Calculated properties

crystal  space group  experiment  functional  ΔHf [eV atom⁻¹]
HfTiGaC  P-3m1  -  DFT-r2SCAN  -0.85
NaHI2  I4/mcm  -  DFT-PBEsol  -0.76
TeO2  Aea2  TeO2 (P41212): formation enthalpy = -324.8 kJ/mol  HSE06+D3(BJ)  -0.64
Ag2AuIn  F-43m  -  DFT-PBEsol  -0.11
Ba2Sr2Li3AgAs4  Imm2  -  DFT-PBEsol  -0.96
TaW5  Cmmm  -  PET-OMat-S (machine-learned potential)  -0.07
YRh3Ga2  P6/mmm  -  DFT-PBEsol  -0.77
W2GaC  R3m  -  RPA@r2SCAN  0.06
GeSc2SeTe3  R3m  -  vdW-DF2  -1.00
ZrZnIn2  P4/mmm  -  optB88-vdW  -0.25
Zn4Si  I4/m  -  DFT-PBEsol  0.13
LuScIn4S8  C2/m  -  PET-MAD-S 1.6 (machine-learned potential)  -1.23